First-principles data

r²SCAN gives SrZn2Al2 in I4/mmm a cell volume per atom of 21 Å³ per atom.

HSE predicts that Pd5Mg2Si in Pbam, No. 55 has a computed band-gap energy of 0.0 eV.